Calculations on ZrSbSe (space group Immm) with HSE06+D3 yield a ρ_calc of 7.39 g/cm³ and an energy relative to the most stable decomposition products of -3 meV/atom.
Calculations on YNiSi3 (space group Cmmm) (no spin) with r2SCAN meta-GGA yield a ρ_calc of 4.74 g/cm³, an atomisation energy per atom of 5.26 eV/atom and an electronic density of states at the Fermi level N(EF) of 0.246 per eV per atom.